DFT results

Compound	Space group	System	Theory	Net magnetic moment [μB/atom]
monoclinic Mg2VBr6	C2/m, No. 12	two-dimensional (2D) nanosheet, 2-layer	r2SCAN+D3(BJ)	0.33
monoclinic Y2NiF8(110) slab	C2/m, No. 12	slab thickness = 11.0 Å	SOGGA	0.18
trigonal LaMnSbO6	P312, No. 149	-	vdW-DF-cx	0.33
trigonal CrWCN(11-20) slab	P3m1, No. 156	slab thickness = 4.2 Å	r2SCAN	0.30